formula & space group & case & theory & remark & result & lab value \\
\hline
Sr$_3$Nd$_4$O$_9$ & Cc, No. 9 & - & r²SCAN+rVV10 & - & volume 15.3 Å³ per atom & - \\
ilmenite-type zinc metagermanate & R$\bar{3}$, No. 148 & - & r2SCAN & - & electronic permittivity by r2SCAN 4.00 & - \\
ZnInAsSe & Pmn2$_1$, No. 31 & - & r²SCAN+rVV10 & - & net magnetic moment 0.00 μB per atom & - \\
Al$_2$TeSe$_4$ & I4/m, No. 87 & (100) facet & r²SCAN+rVV10 & - & surface energy 0.35 J/m² & - \\
cadmium thiogallate (CdGa$_2$S$_4$) & - & - & r2SCAN & - & computed least direct gap 2.71 eV & smallest direct gap 3.25 eV (thiogallate, 300 K, forbidden transition, optical) \\
L12 ScGa3 & Pm-3m & (211) surface & r2SCAN & - & work function 4.00 eV & - \\
WMo$_5$ & Cmmm, No. 65 & - & r2SCAN & - & formation energy 0.00 eV per atom & - \\
LaY$_2$OsSi$_2$ & Pnma, No. 62 & - & r2SCAN & - & shear modulus 35 GPa; Young's modulus 91 GPa & - \\
CuNbO$_3$ & C2/m, No. 12 & - & HSE06 & - & static dielectric constant 17.2 & - \\
Sc$_2$Hf$_3$N$_4$ & P$\bar{3}$m1, No. 164 & - & r2SCAN & - & bulk modulus 213 GPa & - \\
Y3ZrO & Pm-3m & - & r²SCAN, Reuss's bound at 300 K & - & Reuss bulk modulus at 300 K by r2SCAN 66.6 GPa & - \\
PbBeGeO$_4$ & P6$_3$, No. 173 & - & r2SCAN & - & computed band gap 4.35 eV & - \\
Bi$_3$FeMo$_2$O$_{12}$ (bismuth iron molybdate) & C2/c, No. 15 & (010) facet & r²SCAN+U & - & surface energy 0.62 J/m² & - \\
FeBi$_2$ & I4/mcm, No. 140 & - & r2SCAN & - & bulk modulus 67 GPa & - \\
Ti$_5$Ru$_3$ & P4/mmm, No. 123 & (001) facet & r2SCAN & - & surface energy 1.96 J/m² & - \\
Ti$_3$RhC$_2$ & P6$_3$/mmc, No. 194 & - & r2SCAN & - & bulk modulus 221 GPa & - \\
defect chalcopyrite mercury gallium telluride & I$\bar{4}$, No. 82 & - & r²SCANh & without LO-TO splitting & highest zone-center phonon frequency 217 cm⁻¹ & - \\
zinc-blende mercuric selenide & - & - & r²SCAN+rVV10 & - & net magnetic moment 0.00 μB per atom & - \\
SrAl$_2$O$_4$ (strontium aluminate) & P2$_1$, No. 4 & - & Boltzmann equation in the hybrid HSE06 & - & share of the lattice thermal conductivity that is tunnelling between modes at 300 K by the Boltzmann equation in HSE06 22.56 %; ratio of the best direction's lattice thermal conductivity to the worst's at 300 K by the Boltzmann equation in HSE06 1.17; lattice thermal conductivity in its worst direction at 300 K by the Boltzmann equation in HSE06 2.36 W/(m K); mean width of the phonons, as a share of their frequency, in HSE06 at 300 K 2.4 %; mean lattice thermal conductivity at 300 K by the Boltzmann equation in HSE06 2.60 W/(m K) & - \\
Sr4Zr3TiO12 & P4/mmm & - & HSE06 & - & net magnetic moment 0.00 μB per atom & - \\
MgAl$_2$S$_4$ (magnesium thioaluminate) & Fd$\bar{3}$m, No. 227 & temperature: 300 & r2SCAN & - & lattice thermal conductivity along c at 300 K by the Boltzmann equation in r2SCAN 10.58 W/(m K) & - \\
rhombohedral Ba$_2$BiSbO$_6$ & - & - & HSE06 & - & computed band gap 2.87 eV & - \\
fergusonite yttrium niobate & C2/c, No. 15 & - & r2SCAN & - & density 5.53 g/cm³; energy above competing phases -113 meV/atom; cohesive energy 7.12 eV/atom & density 5.52 g/cm³ \\
GeSe$_2$ (germanium diselenide) & Fdd2, No. 43 & - & r2SCAN & - & lattice thermal conductivity along a at 300 K by the Boltzmann equation in r2SCAN 0.56 W/(m K); lattice thermal conductivity along b at 300 K by the Boltzmann equation in r2SCAN 0.46 W/(m K); lattice thermal conductivity along c at 300 K by the Boltzmann equation in r2SCAN 0.25 W/(m K); free path beyond which half of the heat is carried at 300 K by the Boltzmann equation in r2SCAN 3.8 nm; mean lattice thermal conductivity with one isotope of each element at 300 K by the Boltzmann equation in r2SCAN 0.43 W/(m K); share of the heat-carrying phonons' scattering that is by four-phonon collisions at 300 K by the Boltzmann equation in r2SCAN 31.0 % & - \\